First-principles data

We ran DFT-PBEsol on In3AsSb2 (I-4m2) and found that its volume is 32.5 Å³ per atom.
We ran PBE+D3(BJ) on ordered AlSe0.875S0.125 (P3m1) and found that its energy of formation is -0.68 eV per atom.
When Mn2Ba2Sb2O (P63/mmc) (uniaxial [0001] strain of -1.5%) is calculated with DFT-PBE, the net moment is 1.39 μB per atom.
We ran DFT-PBE on Nb2ZrHf2N5 (Immm) and found that its volume is 11.4 Å³ per atom.